Computed values

vacant arsenic site near the boundary between the HfO2 overlayer and indium-terminated InAs(001), interface 1, upper (001) surface of InAs, cation-terminated, adjoining HfO2: site 1.9 Å within InAs, bonded to 4 In by DFT-HSE06 (remark: one site in one model; one charge is only metastable; not converged with the cell's size; this method missed its lab check) => transition level above valence band of InAs (+1/0) 0.80 eV, transition level below conduction band of InAs (+1/0) -0.56 eV, transition level above valence band of amorphous HfO2 (+1/0) 3.28 eV, transition level below conduction band of amorphous HfO2 (+1/0) 2.27 eV
vacant oxygen site near the boundary between the Al2O3 overlayer and indium-terminated InAs(001), cation-terminated InAs(001)/Al2O3, lower face, interface 2, 0.2 Å inside the InAs, 1 Al + 2 In site coordination by HISS (remark: one site in one model; one charge is only metastable; includes a wider rearrangement of the stack; not converged with the cell's size; an unsure charge correction; the same calculation in HSE06 missed its lab check) => transition level above valence band of InAs (+2/0) 1.59 eV